Calculated properties

[HSE06-D3//r²SCAN+rVV10] SiH4 adsorbed on α-cristobalite SiO2(101) with 4.9 F per nm², coverage 0.61 per nm², intact (remark: not checked against measurements): adsorption energy (negative if bound) = -0.24 eV
[RPBE-D3//r²SCAN+rVV10] InMe3 adsorbed on hydroxylated monoclinic HfO2(001), with 7.6 bridging OH per nm², molecular adsorption, coverage 0.95 nm⁻² (remark: not checked against measurements): adsorption energy (negative if bound) = -0.87 eV